Simulation summary

Task: estimate the DFT-PBE result for β-silicon nitride ((0001) in-plane biaxial strain of +0.75%).
Answer: directional harmonic mean hole mass ⟨1/m_h*⟩⁻¹ 1.084 m₀, strain energy 1.911 meV per atom and ⟨σ_∥⟩ (tension positive) 4.005 GPa

Q: What does GLLB-SC give for Al2GaO6Sc in R3 ((0001) in-plane biaxial strain of -0.75%)?
A: The directional harmonic mean hole mass ⟨1/m_h*⟩⁻¹ is 1.935 m₀.

Q: What does DFT-PBEsol give for N4NbO4Ta3 in Cm ((001) in-plane biaxial strain of +1%) (remark: doubtful)?
A: The directional harmonic mean hole mass ⟨1/m_h*⟩⁻¹ is 1.224 m₀.

Q: What does PBE+U give for O8SiSn2Ti in P3m1 (at p = 1 GPa)?
A: The directional harmonic mean hole mass ⟨1/m_h*⟩⁻¹ is 3.040 m₀.